DFT results

crystal	space group	system	functional	remark	result
Cd2SnGeO6	R3	neutral Cu interstitial, 40-atom cell	WC	-	calculated E_LUMO − E_HOMO 0.000 eV
GaAlNP	No. 156	Pb_Ga (next to 4 N), 12.5% Pb-doped	DFT-HSE06	doubtful: the moment doesn't fit the electron count, so bands are partly filled on this k-mesh	calculated E_LUMO − E_HOMO 0.000 eV; total spin moment per cell 0.500 Bohr magnetons; largest local spin magnetic moment μ_spin 0.145 Bohr magnetons
ordered GaAs₀.₇₅Sb₀.₂₅	No. 160	Sn_Ga (site 2 of 4), 25% Sn-doped	DFT-r2SCAN	-	calculated E_LUMO − E_HOMO 0.000 eV
ZrSnS2Se2	P3m1	Nb substituting for Sn, 1 in 4	optB86b-vdW	-	calculated E_LUMO − E_HOMO 0.000 eV
ordered Ta₀.₅Nb₀.₅Sb	No. 44	Se_Sb (next to 4 Nb and 2 Ta), 10% Se-doped	DFT-PBE	-	calculated E_LUMO − E_HOMO 0.000 eV
In₃P₂As	No. 25	S_P (site 3 of 3), 1 of 8 replaced	revTPSS	-	calculated E_LUMO − E_HOMO 0.000 eV
In4Sb2AsP	P-42m	-	DFT-PBE	-	calculated E_LUMO − E_HOMO 0.000 eV
Ta2O5	Pmmn	N substituting for O (site 3 of 3), 5% N	DFT-PBE	-	calculated E_LUMO − E_HOMO 0.897 eV
ordered Sn₀.₁₈₇₅Si₀.₁₈₇₅Ge₀.₆₂₅	No. 44	Mn_Sn (next to 2 Ge and 2 Si), 1 of 6 replaced	DFT-PBE	doubtful: the moment doesn't fit the electron count, so bands are partly filled on this k-mesh	calculated E_LUMO − E_HOMO 0.000 eV
TiSnS4	P-3m1	Cl substituting for S (next to 3 Sn), 6.25% Cl	DFT (LDA)	-	calculated E_LUMO − E_HOMO 0.000 eV
ordered Ga₀.₅Al₀.₅As₀.₅Sb₀.₅	No. 25	Ti_Al, 25% Ti-doped, -3% (001) epitaxial strain ({001} in tetragonal indexing)	mBJ	-	calculated E_LUMO − E_HOMO 0.127 eV
W3MoTe8	Pmm2	neutral W vacancy (site 2 of 3), 24-atom cell	rev-vdW-DF2	-	calculated E_LUMO − E_HOMO 0.000 eV
Ge₅Si	No. 44	B_Si, 20% B-doped	DFT-PBEsol	-	calculated E_LUMO − E_HOMO 0.000 eV
ordered CoGe₀.₂₅Si₀.₇₅	No. 146	Cu_Co (next to 6 Co, 1 Ge and 6 Si), 1 of 16 replaced	DFT-PBEsol	-	calculated E_LUMO − E_HOMO 0.000 eV
rhombohedral aluminium fluoride	-	neutral Hᵢ, simulation box of 32 atoms	DFT (LDA)	-	calculated E_LUMO − E_HOMO 2.581 eV
ScTaO₄ (scandium tantalate)	No. 7	N_O (site 1 of 4), 12.5% N-doped	PBE0	-	calculated E_LUMO − E_HOMO 2.696 eV; total spin moment per cell 1 Bohr magnetons; largest local spin magnetic moment μ_spin 0.650 Bohr magnetons